Relaxed structures from a DFT study of interstitial Li at the Ga core of the 90° Shockley partial in GaP (F-43m)

They can include metastable forms and reference structures, such as a clean host or a free molecule. Learned potentials proposed many of the starting structures, and made any amorphous part.

The defect in the dipole's cell (Ga288LiP288, charge +3), relaxed in r2SCAN:
577
Lattice="18.8726 -18.9398 0.0166 21.1277 18.9398 -0.0294 0 0 15.4207" pbc="T T T"
P 10.558 -9.868 0.02
P 17.277 -9.857 0.008
Ga 19.506 -9.071 0.006
P 19.547 -6.707 0.01
P 26.159 -6.713 0.004
Ga 28.376 -5.958 0.024
Ga 8.259 -5.919 0.018
Ga 15.11 -5.923 0.008
Ga 21.776 -5.914 0.006
P 15.246 -3.556 0.019
P 28.439 -3.593 0.018
P 8.153 -3.543 0.01
P 21.9 -3.55 0.006
Ga 3.66 -2.763 0.004
Ga 17.521 -2.76 0.01
Ga 24.131 -2.754 -0.003
P 3.354 -0.397 0.013
P 17.838 -0.409 0.015
Ga 7.585 0.469 0.05
P 34.081 2.713 -0.002
P 20.342 2.762 0.002
P 13.832 2.905 0.018
Ga 16.034 3.624 0.02
Ga 22.586 3.564 -0.003
Ga 9.482 3.708 0.002
P 22.686 5.923 0
P 29.431 5.859 0.032
P 16.081 5.96 0.015
Ga 11.683 6.744 0.002
Ga 18.292 6.73 0.005
Ga 24.927 6.699 0.002
Ga 31.676 6.676 -0.002
P 11.673 9.071 -0.002
P 18.301 9.08 0.005
P 24.955 9.067 -0.003
Ga 13.885 9.826 0.034
Ga 27.19 9.848 0.008
Ga 20.511 9.871 -0.005
P 20.468 12.231 -0.013
P 27.16 12.223 -0.01
Ga 16.052 12.95 -0.006
Ga 22.682 13.019 -0.017
Ga 29.417 3.469 0.087
P 13.854 12.168 0.072
Ga 30.66 -2.892 0.224
Ga 13.447 0.621 0.287
P 31.262 -0.6 0.747
Ga 11.192 0.599 1.375
P 33.33 -0.6 1.635
P 11.783 -3.455 1.822
P 16.326 -16.169 1.924
Ga 18.54 -15.367 1.927
P 18.428 -13.011 1.929
P 25.04 -12.966 1.913
Ga 13.912 -12.26 1.937
Ga 20.641 -12.219 1.928
P 13.91 -9.871 1.937
P 20.613 -9.861 1.93
P 27.217 -9.837 1.925
Ga 16.155 -9.077 1.939
Ga 22.825 -9.065 1.93
Ga 29.441 -9.125 1.938
P 29.432 -6.796 1.94
P 16.199 -6.701 1.949
P 22.857 -6.709 1.932
P 9.449 -6.645 1.94
Ga 11.71 -5.851 1.892
Ga 18.447 -5.917 1.94
Ga 25.073 -5.933 1.93
P 25.167 -3.573 1.926
P 4.821 -3.536 1.94
Ga 33.751 -2.921 1.93
Ga 27.381 -2.822 1.939
Ga 14.138 -2.703 1.919
Ga 20.828 -2.748 1.932
P 27.706 -0.463 1.869
P 21.147 -0.395 1.914
Ga 23.414 0.407 1.861
Ga 37.762 0.413 1.872
P 4.069 2.769 1.91
P 10.572 2.842 1.852
P 17.057 2.766 1.942
P 23.701 2.759 1.914
Ga 32.837 3.429 1.927
Ga 25.982 3.52 1.92
Ga 6.222 3.636 1.905
Ga 19.275 3.565 1.936
Ga 12.734 3.697 1.927
P 32.793 5.833 1.917
P 19.367 5.922 1.932
P 26.055 5.893 1.924
P 12.774 6.014 1.938
Ga 14.993 6.732 1.944
Ga 21.588 6.718 1.929
Ga 8.358 6.776 1.898
P 21.616 9.081 1.925
P 28.333 9.058 1.936
Ga 17.195 9.852 1.935
Ga 23.841 9.869 1.923
P 17.152 12.203 1.93
P 23.811 12.237 1.914
Ga 19.349 13.005 1.916
Ga 26.037 13.033 1.921
P 19.237 15.364 1.899
Ga 21.427 16.169 1.892
P 21.126 18.533 1.869
Ga 9.437 -9.048 1.951
Ga 31.629 -6.05 2.043
P 18.577 -3.55 1.95
Ga 7.044 -2.696 1.98
P 14.659 -0.386 2.006
Ga 4.443 0.419 1.955
Ga 16.859 0.409 1.97
Ga 28.311 6.664 1.963
P 14.991 9.069 1.955
P 6.737 -0.331 2.062
P 30.491 2.652 2.065
P 31.588 -3.713 2.173
Ga 29.859 0.363 2.377
P 11.348 -0.367 3.554
P 36.6 -0.414 3.74
Ga 26.6 0.383 3.749
Ga 34.3 0.387 3.704
P 12.816 -6.642 3.848
Ga 10.742 -2.659 3.788
P 3.292 -0.409 3.825
P 24.39 -0.409 3.827
Ga 1.063 0.407 3.816
P 34.052 2.736 3.831
P 13.758 2.771 3.829
P 7.287 2.895 3.829
Ga 22.599 3.559 3.847
Ga 36.298 3.552 3.817
Ga 9.477 3.681 3.79
P 9.471 6.011 3.801
Ga 24.939 6.709 3.849
P 24.976 9.085 3.846
P 20.456 12.216 3.844
P 27.217 12.282 3.841
Ga 22.667 13.006 3.838
P 22.548 15.367 3.823
Ga 18.124 16.17 3.817
P 19.645 -16.174 3.853
Ga 21.841 -15.368 3.857
P 15.068 -13.023 3.859
P 21.742 -13.015 3.855
Ga 17.3 -12.229 3.857
Ga 23.938 -12.214 3.854
P 10.559 -9.875 3.871
P 17.278 -9.864 3.862
P 23.907 -9.867 3.857
Ga 19.507 -9.074 3.859
Ga 26.111 -9.096 3.856
Ga 12.792 -9.039 3.858
P 26.116 -6.762 3.86
P 19.547 -6.711 3.864
Ga 28.337 -6.083 3.867
Ga 15.082 -5.882 3.872
Ga 21.773 -5.916 3.859
Ga 8.33 -5.79 3.87
P 28.33 -3.765 3.853
P 21.893 -3.555 3.859
P 34.841 -3.619 3.873
P 15.182 -3.507 3.886
P 8.353 -3.367 3.865
Ga 3.623 -2.77 3.853
Ga 24.12 -2.766 3.851
Ga 17.479 -2.74 3.874
P 17.835 -0.392 3.929
Ga 13.551 0.399 3.915
Ga 20.094 0.407 3.874
P 27.075 2.712 3.872
P 20.355 2.762 3.859
Ga 15.968 3.557 3.862
P 16.053 5.912 3.867
P 22.698 5.924 3.85
P 29.426 5.853 3.917
Ga 18.267 6.701 3.859
Ga 31.678 6.666 3.853
Ga 11.677 6.761 3.862
P 11.668 9.09 3.862
P 18.288 9.055 3.857
Ga 13.89 9.812 3.89
Ga 20.498 9.855 3.852
Ga 27.216 9.889 3.855
P 13.87 12.145 3.927
Ga 16.051 12.964 3.864
Ga 29.402 3.464 3.984
Ga 30.445 -2.92 4.103
Ga 7.73 0.592 4.063
P 29.878 -0.614 4.646
Ga 9.944 0.592 5.148
P 27.803 -0.606 5.514
P 33.425 -0.466 5.682
Ga 37.716 0.401 5.682
P 10.531 2.828 5.683
Ga 8.367 6.752 5.738
Ga 21.419 16.171 5.746
P 21.104 18.536 5.703
P 16.299 -16.178 5.777
Ga 18.519 -15.377 5.778
P 18.417 -13.018 5.786
P 25.039 -12.97 5.788
Ga 13.945 -12.216 5.789
Ga 20.632 -12.225 5.783
P 20.605 -9.867 5.788
P 27.221 -9.851 5.778
P 13.924 -9.839 5.785
Ga 16.166 -9.061 5.788
Ga 22.817 -9.074 5.784
Ga 29.436 -9.108 5.806
Ga 9.437 -9.047 5.796
P 29.431 -6.776 5.813
P 16.204 -6.693 5.789
P 22.846 -6.72 5.788
P 9.448 -6.646 5.791
Ga 25.061 -5.958 5.789
Ga 18.451 -5.914 5.79
Ga 11.7 -5.829 5.788
P 4.794 -3.565 5.769
P 18.577 -3.552 5.793
P 25.135 -3.607 5.786
P 11.755 -3.431 5.793
Ga 27.345 -2.913 5.765
Ga 20.828 -2.752 5.788
Ga 33.733 -2.83 5.785
Ga 7.004 -2.71 5.762
Ga 14.08 -2.686 5.833
P 6.463 -0.39 5.786
P 21.146 -0.4 5.801
Ga 4.276 0.408 5.778
Ga 16.697 0.411 5.847
Ga 23.383 0.417 5.774
P 4.06 2.772 5.766
P 17.031 2.759 5.792
P 23.682 2.767 5.784
Ga 25.948 3.547 5.775
Ga 32.922 3.539 5.799
Ga 6.228 3.63 5.764
Ga 12.732 3.591 5.755
Ga 19.262 3.551 5.782
P 12.758 5.939 5.77
P 19.36 5.912 5.785
P 26.044 5.913 5.784
P 32.843 5.906 5.778
Ga 14.97 6.704 5.794
Ga 21.585 6.706 5.778
Ga 28.297 6.69 5.818
P 14.981 9.047 5.812
P 21.611 9.068 5.777
P 28.329 9.073 5.789
Ga 17.189 9.832 5.784
Ga 23.837 9.853 5.773
P 17.154 12.182 5.781
P 23.8 12.219 5.764
Ga 19.344 13.004 5.768
Ga 26.023 13.012 5.76
P 19.228 15.367 5.751
Ga 31.638 -6.04 5.867
P 31.606 -3.701 5.949
P 30.688 2.701 5.924
P 14.398 -0.334 5.96
Ga 31.287 0.407 6.228
P 9.77 -0.374 7.36
Ga 10.39 -2.672 7.619
P 24.547 -0.407 7.636
P 36.742 -0.423 7.648
Ga 26.855 0.387 7.584
Ga 34.536 0.371 7.565
Ga 9.488 3.658 7.602
P 19.635 -16.175 7.707
Ga 21.831 -15.366 7.698
P 15.071 -13.014 7.718
P 21.745 -13.009 7.71
Ga 17.302 -12.222 7.716
Ga 23.937 -12.183 7.701
P 10.558 -9.864 7.727
P 17.276 -9.857 7.716
P 23.922 -9.838 7.712
Ga 12.796 -9.051 7.715
Ga 19.506 -9.07 7.716
Ga 26.136 -9.067 7.705
P 12.833 -6.662 7.703
P 19.546 -6.706 7.719
P 26.16 -6.716 7.716
Ga 28.377 -5.959 7.734
Ga 8.258 -5.901 7.713
Ga 15.096 -5.903 7.72
Ga 21.774 -5.914 7.717
P 28.44 -3.594 7.728
P 34.832 -3.646 7.7
P 8.171 -3.533 7.697
P 15.216 -3.538 7.722
P 21.9 -3.55 7.715
Ga 3.637 -2.775 7.7
Ga 17.493 -2.755 7.724
Ga 24.131 -2.753 7.708
P 3.255 -0.418 7.71
P 17.81 -0.404 7.741
Ga 1.013 0.401 7.693
Ga 7.574 0.424 7.654
Ga 20.056 0.407 7.712
P 27.113 2.733 7.677
P 34.08 2.712 7.709
P 7.335 2.79 7.665
P 20.335 2.759 7.716
P 13.818 2.887 7.71
Ga 16.016 3.615 7.715
Ga 22.58 3.561 7.709
Ga 36.303 3.563 7.692
P 22.683 5.92 7.711
P 29.432 5.86 7.741
P 9.464 5.986 7.658
P 16.075 5.952 7.722
Ga 11.678 6.729 7.688
Ga 18.285 6.724 7.712
Ga 24.925 6.697 7.712
Ga 31.677 6.679 7.707
P 11.671 9.059 7.703
P 18.296 9.074 7.715
P 24.954 9.064 7.706
Ga 13.881 9.82 7.739
Ga 27.189 9.849 7.715
Ga 20.505 9.864 7.704
P 20.459 12.223 7.697
P 27.16 12.222 7.695
Ga 16.05 12.947 7.703
Ga 22.671 13.009 7.69
P 22.554 15.37 7.677
Ga 18.122 16.149 7.683
Ga 29.418 3.47 7.797
P 13.852 12.163 7.781
Ga 30.661 -2.893 7.934
Ga 13.416 0.591 7.948
P 31.265 -0.6 8.457
Ga 11.155 0.642 8.927
P 33.331 -0.601 9.347
P 11.742 -3.396 9.531
P 10.569 2.858 9.512
Ga 6.228 3.627 9.55
P 16.322 -16.171 9.638
Ga 18.535 -15.367 9.638
P 18.426 -13.011 9.641
P 25.041 -12.976 9.62
Ga 13.911 -12.258 9.646
Ga 20.639 -12.218 9.636
P 13.909 -9.869 9.642
P 20.612 -9.861 9.64
P 27.22 -9.856 9.63
Ga 16.155 -9.078 9.646
Ga 22.825 -9.065 9.64
Ga 29.441 -9.132 9.641
P 29.432 -6.802 9.649
P 22.858 -6.71 9.642
P 9.447 -6.645 9.638
Ga 18.447 -5.919 9.648
Ga 25.075 -5.935 9.64
Ga 11.695 -5.811 9.598
P 4.798 -3.56 9.641
P 25.169 -3.575 9.635
Ga 33.751 -2.923 9.641
Ga 7.029 -2.771 9.65
Ga 27.383 -2.823 9.648
Ga 14.102 -2.709 9.626
Ga 20.829 -2.75 9.639
P 27.708 -0.464 9.578
P 6.62 -0.408 9.62
P 21.147 -0.397 9.623
Ga 4.329 0.416 9.614
Ga 23.415 0.407 9.571
Ga 37.749 0.411 9.595
P 4.066 2.772 9.611
P 17.036 2.764 9.649
P 23.7 2.758 9.624
Ga 32.837 3.429 9.638
Ga 25.982 3.52 9.63
Ga 19.263 3.56 9.645
Ga 12.732 3.704 9.601
P 32.793 5.834 9.626
P 19.359 5.917 9.642
P 26.055 5.893 9.634
P 12.769 6.017 9.638
Ga 14.99 6.731 9.647
Ga 21.582 6.712 9.638
Ga 8.366 6.753 9.579
P 21.61 9.074 9.634
P 28.333 9.057 9.644
Ga 17.193 9.85 9.643
Ga 23.835 9.859 9.632
P 17.149 12.2 9.641
P 23.8 12.225 9.623
Ga 19.346 13.001 9.627
Ga 26.025 13.012 9.622
P 19.232 15.36 9.611
Ga 21.421 16.166 9.604
P 21.108 18.529 9.601
Ga 9.438 -9.047 9.656
P 16.198 -6.703 9.65
P 18.578 -3.553 9.651
P 14.577 -0.387 9.733
Ga 16.807 0.41 9.692
Ga 28.311 6.664 9.672
P 14.988 9.067 9.663
Ga 31.628 -6.053 9.751
P 30.492 2.652 9.775
P 31.587 -3.716 9.884
Ga 29.861 0.363 10.086
P 11.083 -0.295 11.337
Ga 34.296 0.386 11.419
Ga 9.522 3.674 11.435
P 12.815 -6.639 11.542
Ga 10.665 -2.672 11.504
P 3.304 -0.414 11.55
P 24.395 -0.41 11.533
P 36.595 -0.416 11.462
Ga 1.062 0.407 11.54
Ga 26.603 0.383 11.457
Ga 7.242 0.634 11.547
P 34.051 2.735 11.543
P 13.73 2.801 11.54
P 7.307 2.918 11.528
Ga 36.297 3.551 11.529
P 9.462 6 11.51
P 27.206 12.269 11.549
Ga 22.667 13.003 11.548
P 22.549 15.366 11.534
Ga 18.122 16.169 11.531
P 19.651 -16.173 11.564
Ga 21.845 -15.363 11.56
P 15.067 -13.025 11.568
P 21.743 -13.014 11.565
Ga 17.299 -12.23 11.567
Ga 23.94 -12.217 11.558
P 10.558 -9.875 11.579
P 17.278 -9.866 11.569
P 23.909 -9.871 11.566
Ga 19.507 -9.077 11.568
Ga 26.115 -9.105 11.56
Ga 12.791 -9.044 11.562
P 26.118 -6.769 11.568
P 19.55 -6.715 11.57
Ga 28.338 -6.086 11.575
Ga 15.09 -5.902 11.578
Ga 21.775 -5.917 11.568
Ga 8.321 -5.832 11.568
P 28.33 -3.768 11.563
P 21.896 -3.557 11.565
P 34.84 -3.621 11.585
P 15.201 -3.526 11.565
P 8.322 -3.41 11.56
Ga 3.627 -2.78 11.56
Ga 24.123 -2.766 11.559
Ga 17.497 -2.748 11.578
P 17.831 -0.397 11.625
Ga 20.097 0.408 11.578
Ga 13.482 0.454 11.615
P 27.077 2.712 11.582
P 20.352 2.762 11.566
Ga 15.968 3.564 11.569
Ga 22.598 3.558 11.556
P 16.046 5.917 11.577
P 22.696 5.922 11.56
P 29.426 5.853 11.626
Ga 18.266 6.701 11.568
Ga 24.938 6.705 11.559
Ga 31.678 6.665 11.562
Ga 11.675 6.758 11.561
P 11.663 9.085 11.571
P 18.286 9.056 11.568
P 24.972 9.08 11.556
Ga 13.888 9.809 11.598
Ga 20.498 9.854 11.562
Ga 27.212 9.877 11.564
P 13.868 12.142 11.638
P 20.456 12.215 11.555
Ga 16.049 12.962 11.575
Ga 29.402 3.463 11.694
Ga 30.445 -2.922 11.813
P 29.877 -0.615 12.356
P 27.803 -0.607 13.224
Ga 10.277 0.751 13.227
P 33.42 -0.467 13.395
Ga 37.724 0.403 13.399
P 10.522 2.99 13.444
P 21.119 18.538 13.428
P 16.303 -16.176 13.487
Ga 18.525 -15.376 13.49
P 18.418 -13.018 13.496
P 25.045 -12.968 13.496
Ga 13.945 -12.221 13.496
Ga 20.634 -12.226 13.496
P 20.606 -9.868 13.498
P 27.223 -9.852 13.488
P 13.926 -9.846 13.488
Ga 9.437 -9.06 13.509
Ga 16.169 -9.071 13.496
Ga 22.818 -9.074 13.492
Ga 29.438 -9.108 13.518
P 29.431 -6.776 13.524
P 9.441 -6.656 13.504
P 16.212 -6.703 13.495
P 22.846 -6.721 13.497
Ga 25.062 -5.96 13.496
Ga 11.707 -5.899 13.5
Ga 18.458 -5.921 13.498
P 4.803 -3.559 13.484
P 18.589 -3.558 13.497
P 25.135 -3.608 13.495
P 11.756 -3.471 13.49
Ga 27.344 -2.914 13.474
Ga 7.029 -2.764 13.464
Ga 20.838 -2.754 13.495
Ga 33.732 -2.831 13.497
Ga 14.173 -2.744 13.524
P 6.619 -0.394 13.505
P 21.156 -0.402 13.501
Ga 4.331 0.425 13.473
Ga 16.746 0.427 13.548
Ga 23.391 0.417 13.479
P 4.076 2.779 13.472
P 17.029 2.773 13.503
P 23.684 2.767 13.491
Ga 25.95 3.547 13.485
Ga 32.92 3.538 13.51
Ga 6.238 3.638 13.507
Ga 12.79 3.645 13.491
Ga 19.269 3.557 13.492
P 19.361 5.917 13.495
P 26.044 5.912 13.495
P 32.842 5.905 13.488
P 12.759 5.976 13.489
Ga 14.983 6.718 13.509
Ga 21.587 6.709 13.488
Ga 28.297 6.686 13.529
Ga 8.372 6.752 13.457
P 14.984 9.058 13.524
P 21.613 9.072 13.487
P 28.326 9.07 13.5
Ga 17.194 9.837 13.496
Ga 23.84 9.856 13.484
P 17.157 12.186 13.492
P 23.804 12.225 13.475
Ga 19.348 13.008 13.48
Ga 26.03 13.01 13.473
P 19.234 15.371 13.462
Ga 21.427 16.174 13.461
Ga 31.638 -6.041 13.578
P 30.686 2.7 13.635
P 31.605 -3.701 13.66
P 14.401 -0.334 13.651
Li 12.042 -1.051 13.927
Ga 31.284 0.406 13.939
P 9.791 -0.416 15.211
P 24.547 -0.408 15.346
Ga 26.854 0.387 15.294
Ga 34.534 0.372 15.274
P 19.647 -16.174 15.415
Ga 21.843 -15.368 15.424
P 15.072 -13.013 15.427
P 21.75 -13.011 15.42
Ga 17.302 -12.222 15.428
Ga 23.94 -12.181 15.42
P 23.922 -9.836 15.42
Ga 12.802 -9.073 15.423
Ga 26.136 -9.063 15.417
P 12.847 -6.687 15.414
P 34.834 -3.644 15.41
Ga 10.386 -2.803 15.389
P 36.74 -0.422 15.357
Ga 1.072 0.406 15.397
Ga 20.079 0.409 15.411
P 27.113 2.732 15.387
P 7.339 2.82 15.41
Ga 36.305 3.564 15.401
P 9.463 6.022 15.395
P 22.573 15.383 15.388
Ga 18.124 16.151 15.393
